Calculated properties

## barium calcium gallium silicide (BaCaGa₂Si₂) (space group No. 194)
r2SCAN meta-GGA results
average volume of barium atoms by Bader partitioning: 28.5 Å^3
average volume of calcium atoms by Bader partitioning: 14.8 Å^3
average volume of gallium atoms by Bader partitioning: 23.0 Å^3
average volume of silicon atoms by Bader partitioning: 27.6 Å^3

## Pd-Pt-Al compound PdPtAl₂ (space group No. 4)
r2SCAN meta-GGA results
G: 81.4 GPa
elastic modulus: 213 GPa
Poisson's ratio (μ): 0.31
volumetric mass density: 10.2 g/cm3
K: 185 GPa
AU: 0.02